Calculated properties

a-Ge34As29Se37 was studied in r2SCAN+rVV10 (remark: a learned potential made the glass), where its electronic dielectric constant equals 11.1 and its static dielectric constant equals 15.9.